Calculated properties

Task: estimate the PET-OMat-S (machine-learned potential) result for La2Al3In in No. 25.
Answer: incompressibility 53 GPa

Task: estimate the DFT-PBEsol result for Ag3Au3GaSb in No. 160.
Answer: electronic density of states near the Fermi level (within about 0.2 eV) 0.254 states/eV per atom

Q: What does hybrid DFT (HSE06) give for InNbO4 in No. 52 (using the BiNbO4 cell parameters)?
A: The calculated electronic band gap is 2.7 eV.

Q: What does rigid-ion Morse (force field) give for BaCaTi2O6 in Amm2 (-1% biaxial strain in the (001) plane) (remark: doubtful)?
A: The strain energy Es is 2.726 meV/atom and the mean biaxial stress (tension positive) is -3.661 GPa.

Q: What does DFT-PBEsol give for Zr4Si3Ge in No. 10?
A: The average volume per atom is 18 Å³ per atom.

Q: What does DFT (LDA) give for MnCo2 in No. 164 (uniaxial [1-100] strain of -1%)?
A: The calculated electronic band gap is 0.0 eV.

Task: estimate the DFT (r2SCAN) result for Na2YS2F in No. 65.
Answer: average volume per atom 22 Å³ per atom

Q: What does DFT (r2SCAN) give for Mn2Sn4O9F2 in No. 12?
A: The largest atomic spin magnetic moment is 4.600 μ_B.